First-principles data

compound; case; theory; remark; result
gaseous Ru(acac)2(CO)⁺; doublet, cation of: bis(acetylacetonato)(carbonyl)ruthenium; ωB97X-D3(BJ); -; "Hirshfeld charge on the Ru atom 0.72 e; Hirshfeld charge on each acetylacetonato ligand 0.08 e; Hirshfeld charge on the carbonyl ligand 0.12 e; Hirshfeld spin population on the Ru atom 0.82; Hirshfeld spin population on each acetylacetonato ligand 0.11; Hirshfeld spin population on the carbonyl ligand -0.03"
CaTiO3 in the perovskite structure with 1 La and 1 N substituting for Ca and O, respectively, per 8 f.u.; lowest-energy configuration found, zero stress, space group P1, pseudocubic axes with a ≤ b ≤ c; DFT-PBEsol; "not checked against measurements; functionals disagree on how polar it is; includes local shifts around the defects"; "mean polar displacement of Ti along a 0.016 Å; mean polar displacement of Ti along b 0.039 Å; mean polar displacement of Ti along c 0.015 Å"